{"compound": "Ga4AlAs3Sb2", "space_group": "Cm", "system": "neutral As vacancy (next to 1 Al and 3 Ga), 30-atom cell", "method": "r²SCAN", "mean outward relaxation of the nearest neighbours around the defect [Å]": -0.200, "maximum displacement of a host atom from its unrelaxed position [Å]": 0.605}
{"compound": "SnZrS3Se", "space_group": "Cm", "system": "neutral vacant Zr site, 36-atom cell, from the pure elements", "method": "HSE06+D3(BJ)", "remark": "doubtful: it includes the strain energy of another functional's geometry", "E_f [eV]": 7.20}
{"compound": "FeCoNi4", "space_group": "Pmm2", "system": "(110) surface, 4.0 Å film", "method": "r²SCAN", "magnetic moment per atom [μ_B/atom]": 1.36}
{"compound": "Ga2ZnAgSc4", "space_group": "R-3m", "system": "Ti dopant on a Sc site (8-fold site), 1 in 16", "method": "r²SCAN", "substitutional energy [eV]": 0.57}
{"compound": "Al3RhLa3Ge2", "space_group": "P31m", "system": "neutral N in an interstitial position, 27-atom cell", "method": "BEEF-vdW", "density of states N(E) averaged over approximately EF ± 0.4 eV [states/eV per atom]": 0.479}
{"compound": "Cu2CoCrO4", "space_group": "C2/m", "system": "Ga substituting for Cr, 1 in 4", "method": "r²SCAN", "M_tot per cell [Bohr magnetons]": 3, "maximum spin magnetic moment on a single atom [Bohr magnetons]": 2.537}
{"compound": "RuW5Ta6(0 0 1)", "space_group": "Immm", "system": "6.8 Å film", "method": "GGA-PBEsol", "vacuum work function [eV]": 4.86}
{"compound": "GaAgLa6", "space_group": "I4/mmm", "method": "HSE06", "theoretical band gap [eV]": 0.00}
{"compound": "Nb2Se", "system": "(100) thin film, about 14 Å thick, with V for the outermost Nb", "method": "HSE06", "vacuum work function [eV]": 3.94}
{"compound": "Sn3TaS8", "space_group": "P2/m", "system": "Cl dopant on a S site (site 1 of 4), 1 in 16", "method": "HSE12s", "density of states N(E) averaged over approximately EF ± 0.4 eV [states/eV per atom]": 0.256}
{"compound": "Be4B(1 0 0)", "space_group": "P4/nmm", "system": "6.7 Å film", "method": "BEEF-vdW", "surface energy per unit area [J/m²]": 2.20}
{"compound": "Ga2AlIn3P6", "space_group": "Cm", "method": "GW (G0W0 from HSE06)", "theoretical band gap [eV]": 2.10}